Zr2Fe7 (C2/m, monoclinic)
functional: r²SCAN
maximum ρλ over the transport axes: 21.4 ×10⁻¹⁶ Ω m²
spin polarisation of the current: 59 %